First-principles data

| compound | case | theory | largest Cl-Mo-I angle [degrees] |
|---|---|---|---|
| gaseous MoCl4I⁻ | triplet, anion of: tetrachloroiodomolybdenum | ωB97X-D3(BJ) | 180 |